| compound | case | theory | remark | result |
|---|---|---|---|---|
| amorphous InGaO_x (In/Ga = 1/2) | O atom (bonded to 2 In and 1 Ga; to 1 In and 2 Ga without the defect; 1.75 Å from the defect) at an O vacancy (charge +2; the missing O was bonded to 1 In and 2 Ga; nearest metals In at 2.1 Å, Ga at 2.2 Å, Ga at 2.4 Å, Ga at 3.0 Å and Ga at 3.7 Å) | r²SCAN | such values missed their lab check; a learned potential made the glass; includes a lasting rearrangement of the glass | NQCC C_Q for ¹⁷O 5.25 MHz; quadrupolar asymmetry 0.69 |
| gas-phase protolytic ligand exchange between MoF6 and CH3C(O)OH forming Mo(CH3C(O)O)F5 and HF | - | CCSD(T)//ωB97X-D3(BJ) | the same calculation in ωB97M-V missed its lab check on activation energies; its basis overbinds saddles with such heavy atoms, so the barrier is probably too low | enthalpy of activation at 298 K (singlet pathway, from separated reactants) 27.6 kJ/mol |
| β-Si3N4(0001) surface terminated with 6.0 NH2 and 6.0 NH per nm² | band of the umbrella of CH3 bonded to C (mixed with the wag of CH2 bonded to C and N; 2 modes per cell) at the reacting site before the step N-Hf(NH2)(NEtMe)2* + NH3 → N-Hf(NH2)2(NEtMe)* + HNEtMe (earlier: Hf(NEtMe)4 binds at N-H and loses NEtMe as HNEtMe, then NH3 replaces the grafted group's NEtMe with NH2, releasing HNEtMe), 1.5 nm² cell | PBEsol | not checked against measurements | infrared intensity per cell for polarization perpendicular to the surface 0.7 km/mol |
| corundum (alumina) | Zn–C defect pair (ZnAl–CAl), in its lowest form at each charge | r²SCAN | the supercell may bias an open shell's anisotropy; not checked against measurements | sensitivity of the defect formation energy to biaxial tensile strain in the (001) plane, charge state -1, electron chemical potential at the VBM -92 meV/%; minimum ∂E_form/∂ε over orientations, uniaxial tension along [100] with lateral relaxation, charge state -1, Fermi level at Ev -40 meV/%; strain coefficient of the formation energy (tension positive) for uniaxial loading along [100] with free lateral relaxation, most positive over orientations, charge -1, Fermi level at EV -18 meV/% |
| Ru(Me-amd)2(CO)2 adsorbed on Ru(0001) precovered with 15.7 Zn per nm² | 1.59 nm² cell, Me-amd: N,N'-dimethylacetamidinate | r²SCAN+rVV10//rev-vdW-DF2 | the same calculation in rev-vdW-DF2 missed its lab check on clean surfaces | energy of adsorption (negative = exothermic) -0.77 eV |
| H-passivated Si(110) surface with one H per top-layer Si | ordered monolayer of the alkyne C14H26 (Si-H* + R-C≡CH → Si-CH=CHR*, R = dodecyl), 3.19 molecules per nm², 2 per cell | r²SCAN+rVV10 on rev-vdW-DF2 geometries | not checked against measurements | energy change per molecule on reaction of the gas with the uncoated surface (negative if energy is released) -3.05 eV |
| F-modified GaN(0001) surface (3 F per 4 top Ga) after exchanging 2.9 N per nm² for 3 F each | 1.05 nm² cell | r²SCAN+rVV10 | a rebuilt layer, which a real surface needn't reach; the polar slab has an unscreened field | number of broken back bonds per cell 1 |
| O at an interstitial site in amorphous In-Ga-Zn oxide (In:Ga:Zn = 1:3:2 at. ratio) | mean over 3 sites with 1 In + 1 Ga + 1 Zn around the defect's anion | HSE06 | a learned potential made the glass; not checked against measurements; it may sooner change its charge at some sites; a lower hop is often missed | lowest single-hop barrier (charge -2, the spare oxide ion moves on) 1.01 eV |